DFT results

At the r2SCAN+rVV10 level, MgCl2(0001) [P-3m1] on Er2O2Se(0001) [P-3m1], coincidence cell 3 shows an ideal work of separation (W_sep) of 0.228 J/m², a shortest interatomic distance across the interface of 3.13 Å and an interfacial dipole shift of -0.245 eV.
At the r2SCAN+rVV10 level, NaI(100) [Fm-3m] on Ca4Sb2O(001) [I4/mmm] shows an ideal work of separation (W_sep) of 0.668 J/m², a shortest interatomic distance across the interface of 3.14 Å and an interfacial dipole shift of -0.113 eV.